Simulation summary

Crystal	Space group	Method	Cell volume per atom [Å³/atom]
tetragonal HfCoSi	I4/mmm	DFT-PBEsol	14